DFT results

optB88-vdW//rev-vdW-DF2 run on SiF₂CH₃ on Si-terminated tetragonal WSi₂(112) (remark: the same calculation in rev-vdW-DF2 missed its lab check) finished: energy of formation from CH₄(g), SiH₄(g), HF(g) and H₂(g) = -3.39 eV